| Formula | Symmetry | Case | Functional | Remark | Result |
|---|---|---|---|---|---|
| cubic NiSi2 | Fm-3m, No. 225 | Hf dopant on a Si site (Hf_Si), rich limits from the elemental reference phases or the onset of spontaneous vacancy formation, neglecting secondary compound phases | r²SCAN | not checked against measurements | defect formation energy of dissolved Hf, Ni-rich chemical potentials, bulk Hf reference -0.02 eV; defect formation energy of dissolved Hf, Si-rich chemical potentials, bulk Hf reference 0.15 eV |
| CaMgSi2O6 glass | - | one N2 molecule, deepest energy well in a single cell, centered 2.71 Å from the closest atom of the undisturbed matrix, with a closest contact of 2.64 Å between N and Mg | r2SCAN+rVV10 | not checked against measurements; a learned potential made the glass | dissolution energy (referenced to the free gas, negative if favorable) -0.39 eV; ZPE correction to the solution energy 0.05 eV |
| cubic TaC | Fm-3m, No. 225 | argon trapped by the tantalum vacancy, Ar surrounded by 6 C and 12 Ta, including the cost of creating the vacancy, relative to gas-phase Ar and pure elemental Ta | r²SCAN | not checked against measurements | solution energy E_sol excluding zero-point energy 11.53 eV; ZPE-corrected solution energy 11.59 eV |
| cubic PtAl2 | Fm-3m, No. 225 | Pd dopant on an Al site (Pd_Al), rich limits from the elemental reference phases or the onset of spontaneous vacancy formation, neglecting secondary compound phases | RPBE on r2SCAN geometries | not checked against measurements | defect formation energy of dissolved Pd, Pt-rich chemical potentials, bulk Pd reference -0.44 eV; defect formation energy of dissolved Pd, Al-rich chemical potentials, bulk Pd reference 0.88 eV |
| interstitial Ni in amorphous La2O3 | - | charge state q = 0, lowest-energy site per supercell, averaged over supercells | PBEsol on r2SCAN geometries | not checked against measurements; a learned potential made the glass; charge or spin leaves the guest in some cells; the glass settled further in some cells | heat of solution relative to bulk Ni 1.14 eV; formation energy with μ_Ni set to the energy of an isolated Ni atom -4.32 eV |
| GeS2 glass | - | one HF molecule, deepest energy well in a single cell, centered 3.19 Å from the closest atom of the undisturbed matrix, with a closest contact of 2.21 Å between H and S | rev-vdW-DF2 on r2SCAN+rVV10 geometries | not checked against measurements; a learned potential made the glass | dissolution energy (referenced to the free gas, negative if favorable) -0.44 eV |
| hexagonal Ta5N6 | P6_3/mcm, No. 193 | interstitial Ge (Ge_i) | r²SCAN | not checked against measurements; the ideal crystal is unstable in this method | dissolution energy of Ge, referenced to bulk Ge 4.90 eV |
| cubic WN | Pm-3m, No. 221 | interstitial Bi (Bi_i) | optB86b-vdW on r2SCAN geometries | not checked against measurements; it pushes an atom of W off its site | dissolution energy of Bi, referenced to bulk Bi 6.69 eV |
| orthorhombic Ni2Si | Pnma, No. 62 | Zn dopant on a Ni site (Zn_Ni), most favorable crystallographically distinct site, rich conditions limited only by the pure elements or spontaneous vacancies, no other intermetallics or compounds included | r²SCAN | not checked against measurements | defect formation energy of dissolved Zn, Ni-rich chemical potentials, bulk Zn reference 1.20 eV; defect formation energy of dissolved Zn, Si-rich chemical potentials, bulk Zn reference 0.41 eV |
| hexagonal V2AlC | P6_3/mmc, No. 194 | Au dopant on a vanadium site (Au_V) | RPBE on r2SCAN geometries | not checked against measurements | Au impurity formation energy, referenced to bulk Au and bulk V 3.13 eV |
| hexagonal WC | P-6m2, No. 187 | helium trapped by the tungsten vacancy, He surrounded by 6 C and 8 W, including the cost of creating the vacancy, relative to gas-phase He and pure elemental W | PBEsol on rescaled r2SCAN geometries | not checked against measurements | solution energy E_sol excluding zero-point energy 8.07 eV; solution energy including r2SCAN zero-point energy 8.18 eV |
| hexagonal NbSi2 | P6_222, No. 180 | Ti dopant on a Si site (Ti_Si), rich limits from the elemental reference phases or the onset of spontaneous vacancy formation, neglecting secondary compound phases | RPBE on r2SCAN geometries | not checked against measurements | defect formation energy of dissolved Ti, Nb-rich chemical potentials, bulk Ti reference 0.19 eV; defect formation energy of dissolved Ti, Si-rich chemical potentials, bulk Ti reference 0.98 eV |
| hexagonal Ta2AlC | P6_3/mmc, No. 194 | Ir dopant on a C site (Ir_C) | optB86b-vdW on r2SCAN geometries | not checked against measurements | dissolution energy of Ir with bulk Ir and diamond as reference states 6.73 eV |
| TiSi | Pnma | Ir on Ti's site, rich limits set by the pure elements or spontaneous vacancies, ignoring other compounds | r²SCAN | not checked against measurements | defect formation energy of dissolved Ir, Ti-rich chemical potentials, bulk Ir reference 1.82 eV; defect formation energy of dissolved Ir, Si-rich chemical potentials, bulk Ir reference 0.21 eV |
| orthorhombic MoN | Pnma, No. 62 | oxygen trapped by the nitrogen vacancy, O coordinated by 6 Mo and 3 N, vacancy formation energy included, O referenced to O2 gas and removed N to elemental N | RPBE on rescaled r2SCAN geometries | not checked against measurements; the defect's cell may have distorted, which slightly raises its energy | solution energy E_sol excluding zero-point energy -0.99 eV; solution energy including r2SCAN zero-point energy -0.96 eV |
| an extra Rh atom in organosilicate glass (SiCOH) with one methyl group to three Si | - | charge +2, Fermi level at mid-gap, mean over cells' lowest sites | DD-PBE0 on r2SCAN geometries | not checked against measurements; the glass is a bond-switching model | formation energy with μ_Rh set to the energy of an isolated Rh atom 0.73 eV |
| cubic TiC | Fm-3m, No. 225 | interstitial P (P_i), ground-state configuration, P kicks out C and occupies its site, 1 C + 6 Ti neighbours, host C off lattice sites, P supplied by PH3 with H2 evolved | PBEsol on rescaled r2SCAN geometries | not checked against measurements; the lowest interstitial has a host atom off its site, which may take a high barrier to reach; in the undisturbed crystal it would dissolve less, bind to vacancies more strongly and perhaps move faster | solution energy E_sol excluding zero-point energy 3.72 eV; solution energy including r2SCAN zero-point energy 3.56 eV |
| hexagonal Pd2Si | P-62m, No. 189 | Fe dopant on a Pd site (Fe_Pd), most favorable crystallographically distinct site | RPBE on r2SCAN geometries | not checked against measurements | Fe impurity formation energy, referenced to bulk Fe and bulk Pd 1.21 eV |
| interstitial Sb in amorphous La2O3 | - | q = -1 e, Fermi level in mid-gap, arithmetic mean over the global-minimum sites of the cells | r²SCAN | not checked against measurements; a learned potential made the glass; the glass settled further in some cells | heat of solution relative to bulk Sb 0.96 eV; formation energy with μ_Sb set to the energy of an isolated Sb atom -1.58 eV |
| an extra Ti atom in amorphous HfO2 | - | charge 0, mean over cells' lowest sites | r²SCAN | not checked against measurements; a learned potential made the glass; an electronic state is unsure; the glass settled further in some cells | heat of solution relative to bulk Ti 0.59 eV; formation energy with μ_Ti set to the energy of an isolated Ti atom -4.06 eV |
| hexagonal NbN | P-6m2, No. 187 | Bi dopant on a Nb site (Bi_Nb), rich limits from the elemental reference phases or the onset of spontaneous vacancy formation, neglecting secondary compound phases | PBEsol on r2SCAN geometries | not checked against measurements | defect formation energy of dissolved Bi, Nb-rich chemical potentials, bulk Bi reference 6.55 eV; defect formation energy of dissolved Bi, N-rich chemical potentials, bulk Bi reference 3.89 eV |
| trigonal Ta2N | P-31m, No. 162 | Cr dopant on a Ta site (Cr_Ta), rich limits from the elemental reference phases or the onset of spontaneous vacancy formation, neglecting secondary compound phases | r²SCAN | not checked against measurements | defect formation energy of dissolved Cr, Ta-rich chemical potentials, bulk Cr reference 1.40 eV; defect formation energy of dissolved Cr, N-rich chemical potentials, bulk Cr reference -0.14 eV |
| Nb4N3 | I4/mmm | interstitial Mo | r²SCAN | not checked against measurements | dissolution energy of Mo, referenced to bulk Mo 7.24 eV |
| TiTaN2 | I41/amd | interstitial Nb, an ordered alloy | optB86b-vdW on r2SCAN geometries | not checked against measurements; it pushes an atom of Ti off its site | dissolution energy of Nb, referenced to bulk Nb 8.24 eV |